Task: estimate the ωB97M-V//ωB97X-D3(BJ) result for gaseous GeCl(OiPr) (name: chloro(isopropoxo)germanium) (remark: not checked against measurements).
Answer: adiabatic IP 9.42 eV

Q: What does ωB97M-V//ωB97X-D3(BJ) give for gaseous Mo(OH)3 (name: trihydroxomolybdenum) (remark: not checked against measurements; a ground state's spin is unsure)?
A: The adiabatic IP is 7.51 eV.

Q: What does CCSD(T)//ωB97X-D3(BJ) give for gaseous LaCl2 (name: lanthanum dichloride) (remark: not checked against measurements)?
A: The adiabatic IP is 5.94 eV, the electron affinity at the fixed neutral geometry is 1.40 eV, the adiabatic electron affinity is 1.46 eV and the first VDE of the corresponding monoanion is 1.52 eV.

Task: estimate the ωB97M-V//ωB97X-D3(BJ) result for gaseous Sn(CH2Ph)Cl2 (name: (benzyl)dichlorotin) (remark: not checked against measurements).
Answer: adiabatic IP 7.49 eV

Q: What does ωB97M-V//ωB97X-D3(BJ) give for gaseous CClBrI (name: bromochloroiodomethyl radical)?
A: The adiabatic IP is 7.73 eV.

Task: estimate the B2GP-PLYP-D3(BJ)//ωB97X-D3(BJ) result for gaseous Mn(MeCp)(CO) (name: carbonyl(methylcyclopentadienyl)manganese) (remark: this method's mean absolute error is over its lab check's limit; spin-contaminated).
Answer: adiabatic IP 5.73 eV

Task: estimate the r2SCAN-D4//ωB97X-D3(BJ) result for gaseous GaH2Me (name: dihydrido(methyl)gallium) (remark: not checked against measurements).
Answer: adiabatic IP 9.17 eV, adiabatic electron affinity 0.23 eV and first VDE of the corresponding monoanion 0.87 eV

Q: What does CCSD(T)//ωB97X-D3(BJ) give for gaseous RuH (name: ruthenium monohydride) (remark: not checked against measurements; a ground state's spin is unsure)?
A: The adiabatic IP is 8.15 eV.

Task: estimate the ωB97M-V//ωB97X-D3(BJ) result for gaseous ZrCl3(AsH3) (name: (arsine)trichlorozirconium) (remark: not checked against measurements).
Answer: adiabatic IP 6.50 eV

Task: estimate the ωB97M-V//ωB97X-D3(BJ) result for gaseous Ge(OAc) (name: (acetato)germanium) (remark: not checked against measurements).
Answer: adiabatic IP 6.68 eV

Q: What does ωB97M-V//ωB97X-D3(BJ) give for gaseous Hf(OMe)4(NHMe2) (name: (dimethylamine)tetramethoxohafnium) (remark: not checked against measurements; DFT may falsely share the charge between the ion's pieces)?
A: The adiabatic ionization energy (cation is a weakly bound complex of fragments) is 7.85 eV.

Q: What does CCSD(T)//ωB97X-D3(BJ) give for gaseous SiH3OO (name: silylperoxyl radical) (remark: the ion is at best metastable)?
A: The adiabatic IP is 9.54 eV.

Q: What does B2GP-PLYP-D3(BJ)//ωB97X-D3(BJ) give for gaseous nBuOH (name: 1-butanol) (remark: not checked against measurements)?
A: The adiabatic ionisation energy to the rearranged cation is 9.41 eV.

Task: estimate the ωB97M-V//ωB97X-D3(BJ) result for gaseous FCO (name: fluoroformyl radical).
Answer: adiabatic IP 9.31 eV

Task: estimate the PBE0-D3(BJ)//ωB97X-D3(BJ) result for gaseous CH2FCHF (name: 1,2-difluoroethyl radical).
Answer: adiabatic IP 8.52 eV

Task: estimate the B2GP-PLYP-D3(BJ)//ωB97X-D3(BJ) result for gaseous CH3CCl3 (name: 1,1,1-trichloroethane) (remark: not checked against measurements).
Answer: adiabatic ionization energy (cation is a weakly bound complex of fragments) 10.50 eV, adiabatic electron affinity (AEA) with the anion as a loose complex of fragments 0.88 eV and vertical detachment energy of the anion (weakly bound fragments) 3.92 eV